monolayer SnGeSeTe in the SnS structure (Ge, Te above, Sn, Se below) (coherent switching, fixed cell, transition state) was studied in r²SCAN+rVV10 (remark: not checked against measurements), where its Sn–Te bond distance, Sn coordination number 5 equals 2.88 Å, its shortest tin–selenium distance for 5-coordinate tin equals 2.91 Å, its longest Sn-Se distance for 5-coordinate Sn equals 3.23 Å, its Ge–Se bond distance, Ge coordination number 5 equals 2.49 Å, its shortest germanium–tellurium distance for 5-coordinate germanium equals 2.92 Å and its longest Ge-Te distance for 5-coordinate Ge equals 3.24 Å.